Simulation summary

PBEsol+D3(BJ)-ATM run on tetradymite-type Sb2SeTe2 in R-3m, No. 166, at 2 GPa finished: min. optical phonon freq. at Γ (imag. as negative) = 57.54 cm-1
DFT-PBEsol run on hexagonal Ti2VC2Si in P-6m2, No. 187 finished: min. optical phonon freq. at Γ (imag. as negative) = 100.8 cm-1, phonon contribution to the basal-plane electrical resistivity at 300 K = 36.22 μΩ-cm, phonon-limited resistivity along the c axis at 300 K = 43.13 μΩ-cm, electron-phonon coupling parameter = 0.383, mean free path le of conduction electrons at 300 K = 4.950 nm